DFT results

hexagonal BN, point defect Al_B, overall spin moment 0 μB when the defect charge is 0, 1 μB when it is -1
functional: HSE06
remark: one charge is never the lowest (negative U)
mass-weighted atomic displacement between the relaxed 0 and -1 charge states: 5.55 amu^½ Å
ΔR_max between charge states 0 and -1: 0.62 Å

Ge(111), with one H on each top Ge atom, after adsorbing 2.4 HCl per nm², 1.25 nm² cell
functional: r2SCAN+rVV10
remark: a rebuilt layer, which a real surface needn't reach; this method missed its lab check on level shifts
vacuum level offset between the modified and unmodified surfaces (modified minus unmodified), referenced to the bulk-like region of the slab: 0.74 eV

Hf0.5Zr0.5O2:La,W (6.25 and 3.12 cat%, respectively) in the monoclinic P21/c phase, zero pressure, one Zr15Hf14La2WO64 SQS
functional: PBEsol
remark: not checked against measurements
shortest lattice parameter of the pseudocubic cell: 5.151 Å
intermediate pseudocubic lattice parameter: 5.222 Å
longest pseudocubic lattice parameter: 5.315 Å

tetragonal GeO2, point defect W_Ge, +2 charge state, 1 × 10²⁰ defects per cm³, at 300 K within the relaxation time approximation, excluding scattering by free carriers
functional: PBEsol (partly with r2SCAN force constants) + T-matrix and Boltzmann transport
remark: the same calculation in r2SCAN missed its lab check on dopants that give free carriers; the defect's scattering is probably a little low; rough, as a distortion around the defect is nearly unstable
frequency below which phonons carry 50% of the heat: 3.7 THz
phonon mean-free-path threshold below which 50% of heat conduction occurs: 40 nm